{"formula": "trigonal TiBaP₂S₈", "sg": "P3̄, no. 147", "case": "+3% biaxial strain in the (0001) plane", "xc": "r2SCAN", "mean atomic volume [Å3/atom]": 23.1}
{"formula": "tetragonal RhMgN", "sg": "P4₂/mmc, no. 131", "xc": "PET-MAD-S 1.6 (machine-learned potential)", "mean atomic volume [Å3/atom]": 13.3}
{"formula": "tetragonal Zn₃AuBa", "sg": "I4mm, no. 107", "xc": "optB86b-vdW", "mean atomic volume [Å3/atom]": 22.1}
{"formula": "ThSi2-type erbium disilicide", "xc": "HSE06", "remark": "doubtful: it relaxed to a cell whose proportions differ from the given one's by over 8%", "mean atomic volume [Å3/atom]": 19.7}
{"formula": "YCu2GeP", "sg": "I4mm", "xc": "r2SCAN", "mean atomic volume [Å3/atom]": 15.9}
{"formula": "cubic triiron aluminide", "sg": "Fm3̄m, no. 225", "case": "+1% biaxial strain in the (001) plane", "xc": "HSE06", "mean atomic volume [Å3/atom]": 12.5}
{"formula": "orthorhombic Fe₃Ru₃ZrHf₂Si₃", "sg": "Imm2, no. 44", "xc": "PBEsol", "mean atomic volume [Å3/atom]": 13.5}
{"formula": "monoclinic SnPbCaSrO₆", "sg": "Pc, no. 7", "xc": "GAM", "mean atomic volume [Å3/atom]": 14.3}